First-principles data

KGeCl3 (P-1), neutral Ge interstitial, 30-atom cell, from the pure elements; BEEF-vdW (remark: doubtful: it includes the strain energy of another functional's geometry); formation energy E_f: 2.03 eV
AlSb (P42/mnm), (100) surface, 18.7 Å film; optPBE-vdW (remark: doubtful: it includes the strain energy of another functional's geometry); surface formation energy: 0.51 J m-2